NH3* + O* → NH2* + OH* on Co(0001); RPBE//rev-vdW-DF2 (remark: not checked against measurements); reaction energy with each species adsorbed separately 0.37 eV
isolated neutral Tc–Ir diatomic system, lowest electronic state found, positive if the Ir end is positive; scalar-relativistic r²SCAN; dipole moment μ at an interatomic distance of 0.8 Å -2.71 D; dipole moment μ at an interatomic distance of 0.9 Å -2.73 D; dipole moment μ at an interatomic distance of 1 Å -2.85 D; dipole moment μ at an interatomic distance of 1.1 Å -0.99 D; dipole moment μ at an interatomic distance of 1.2 Å -0.36 D; dipole moment μ at an interatomic distance of 1.3 Å -0.21 D
3C-SiC (F-43m), interstitial H next to interstitial H, in its lowest form at each charge; DD-r²SCAN (remark: the pair may not be bound; not checked against measurements); ε(+2/0) − Ev 0.95 eV; ∂(ε(+2/0) − E_VBM)/∂P 11 meV/GPa; pressure coefficient of the depth of the (+2/0) charge transition level below the conduction band edge -13 meV/GPa
InAs (indium(III) arsenide), Y_In, neutral, 1e20 defects/cm³; PBEsol (partly with r²SCAN force constants) + T-matrix and Boltzmann transport (remark: the same calculation in r2SCAN missed its lab check; the host's gap nearly or wholly closes in this functional); relative decrease in lattice thermal conductivity κL at room temperature 46 %; increase in inverse thermal conductivity at room temperature 41 m K/kW
gas-phase reaction Li(OEt) → LiH + MeCHO; PBE0-D3(BJ) (remark: not checked against measurements; the saddle lies below the separated products); one-step activation enthalpy at 298 K 137.6 kJ/mol; entropy of activation at 298 K and 1 bar (one step) 10 J/(mol K)
clean AlN(000-1) surface with aluminum adatoms in a (2×2) arrangement, reaction H2O(g) → OH* + H* (dissociative adsorption; OH goes to the Al adatom and H to the N rest atom) at an adatom and the nearest rest atom (bare Al and bare N), 1.00 nm² cell; ωB97M-V//r²SCAN+rVV10 (remark: r2SCAN+rVV10 missed its lab check on barriers); energy barrier measured from the adsorbed state 0.10 eV; ΔE‡ measured from the infinitely separated reactants -1.42 eV; reverse reaction barrier 2.43 eV; overall energy barrier (largest rise from any state to a later one) 0.10 eV
α-quartz silicon dioxide, Ga_Si–H_i, charge -1, spin 1/2, about C1 symmetry, nucleus: O with 1 Si at 1.59 Å, 1 H at 1.66 Å and 1 Ga at 1.93 Å, 1.93 Å from the atom with the most spin; r²SCAN on HSE06 geometries (remark: this charge is never the stable one; the sign means little, as η is near 1); CQ(¹⁷O) 3.36 MHz
isolated neutral Sc–Pt diatomic system, lowest electronic state found, head-on collision, by centre-of-mass energy; scalar-relativistic LDA (remark: not checked against measurements; lacks spin-orbit coupling, which matters here); distance of closest approach at 1 eV 1.577 Å; distance of closest approach at 3 eV 1.538 Å; distance of closest approach at 10 eV 1.439 Å; distance of closest approach at 30 eV 1.285 Å; distance of closest approach at 100 eV 1.064 Å
amorphous In-Ga-Zn-O (In:Ga:Zn = 1:1:2), O atom (bonded to 2 Ga and 1 Zn at 1.83 to 1.87 Å), defect-free, quenched sample 2; LAK on r²SCAN geometries (remark: such values missed their lab check; a learned potential made the glass); oxygen-17 quadrupolar coupling C_Q 5.12 MHz
C2H4 on CH-precovered Rh(111) (4.0 CH/nm²), 1.01 nm² cell; rev-vdW-DF2 (remark: this method missed its lab check on clean surfaces); adsorption energy, with more negative values meaning stronger binding -1.07 eV; E_ads − E_ads(clean surface), positive if weaker 0.19 eV
structurally amorphous Ir65P35, melt-quenched; PBEsol (remark: a learned potential made the glass); N(EF) 0.58 states/(eV atom)
amorphous In-Ga-Zn-O (In:Ga:Zn = 4:1:1), In atom (bonded to 6 O; 3.45 Å from the defect) at interstitial H (charge +1; as a hydroxyl; nearest metals In at 2.4 Å, In at 2.8 Å, In at 2.8 Å, In at 2.9 Å and Ga at 3.0 Å); r2SCAN (remark: such values missed their lab check, which had only other elements; a learned potential made the glass); nuclear quadrupole interaction constant C_Q(¹¹⁵In) -143 MHz; electric field gradient asymmetry parameter 0.33
InGaZnO4 (R3m) with Sc on 25% of the Zn sites (3.1×10²¹ cm⁻³), crystal with Ga and Zn in separate layers, periodic array of neutral dopants, at the undoped r2SCAN lattice, no spin-orbit coupling; r2SCAN (remark: not checked against measurements); EF relative to the CB edge 1.921 eV
am-Ga2O3, O atom (bonded to 3 Ga; 2.67 Å from the defect) at an O vacancy holding two H (charge +2; as one H on metal and a hydroxyl; the missing O was bonded to 3 Ga; nearest metals Ga at 1.8 Å, Ga at 1.9 Å, Ga at 2.2 Å, Ga at 2.8 Å and Ga at 2.9 Å); LAK on r²SCAN geometries (remark: such values missed their lab check; a learned potential made the glass); oxygen-17 quadrupolar coupling C_Q 4.80 MHz
AlH(acac)(ads) on Ru(0001), acac: acetylacetonate; rev-vdW-DF2; Al-H bond length of the adsorbed species 1.89 Å
InGaZnO4 in a low-density amorphous state at 4.75 g/cm³, In atom (with a share of the trapped electrons; neighbours O at 2.14, 2.17, 2.19 and 2.54 Å; nearest metal Ga at 2.62 Å; 1.91 Å from the defect) at an O vacancy (charge 0; the missing O was bonded to 2 In and 1 Ga; nearest metals Ga at 1.9 Å, In at 1.9 Å, In at 2.4 Å, Zn at 3.3 Å and Zn at 3.4 Å); LAK on r²SCAN geometries (remark: such values missed their lab check, which had only other elements; a learned potential made the glass; the structure isn't a minimum in HSE06; the sign means little, as η is near 1); nuclear quadrupole interaction constant C_Q(¹¹⁵In) -242 MHz; electric field gradient asymmetry parameter 0.97
isolated neutral N–Br diatomic system, lowest electronic state found, spin-unrestricted; scalar-relativistic CCSD(T) (remark: unlike r2SCAN's); net unpaired electron count at an internuclear distance of 0.6 Å 0.00
amorphous TiO2 surface bearing 4.1 OH groups per nm², reaction O-H* + MoO2Cl2 → O-MoO2Cl* + HCl at a full inhibitor layer of butylphosphonic acid (bound by BuPO3H2 + OH* → PC4H10O3* + H2O; 3.4 per nm²), 1.46 nm² cell; rev-vdW-DF2//r²SCAN+rVV10 (remark: not checked against measurements; one patch of a glass that a learned potential made; the separated products may be too high); energy of the separated products relative to the separated reactants 1.96 eV
ZnEt2 adsorbed on β-Si3N4(0001) with 6.0 NH2 and 6.0 NH per nm², coverage 0.67 per nm², intact; RPA@PBEsol//r²SCAN+rVV10 (remark: not checked against measurements); Ead (negative values indicate attraction to the surface) -0.50 eV
absorbed moisture (a single H2O, molecular or as two -OH groups) in amorphous indium-gallium-zinc oxide with a metal atom ratio of 3:1:1, at a site beside a void where it rests at charge 0 as a whole molecule, with O bonded to In at 2.33 Å, In at 2.59 Å, Fermi level at the conduction band minimum, against water vapour; HSE06 (relaxed in HSE06) (remark: a learned potential made the glass; not checked against measurements, and a related check on crystals missed; without dispersion; one site in one model); charged-state formation energy (q = 0) -0.53 eV
dissociative electron ionisation of an isolated CoBr(CO)3 molecule into Co(CO)3⁺, atomic bromine and 2 outgoing electrons; PBE0-D3(BJ)//ωB97X-D3(BJ) (remark: not checked against measurements; a ground state's spin is unsure); thermochemical threshold at 0 K 10.18 eV
rutile SnO2 (P42/mnm), Mn on Sn's site, in its lowest form at each charge; r2SCAN (remark: the supercell may bias an open shell's anisotropy; not checked against measurements); strain derivative of the formation energy in charge state 0 under tensile biaxial strain in the (001) plane 110 meV/%; dE_f/dε (uniaxial stress ∥ [100], tensile ε > 0, q = 0) 22 meV/%
gas-phase reaction InMe(OMe)2 → InMe(OMe) + OMe; ωB97M-V//PBE0-D3(BJ) (remark: not checked against measurements); bond dissociation enthalpy at 298 K 298.9 kJ/mol; free energy change ΔG for the reaction at 298 K, 1 bar 249 kJ/mol; free energy change ΔG for the reaction at 500 K, 1 bar 214 kJ/mol; free energy change ΔG for the reaction at 700 K, 1 bar 179 kJ/mol
GaMe3 adsorbed on amorphous HfO2 with 6.7 OH per nm², coverage 0.84 per nm², intact; r²SCAN+rVV10 (remark: one small patch, and a learned potential made the glass); net QTAIM charge of the adsorbate -0.07 e; ΔE_vac on adsorption 0.59 eV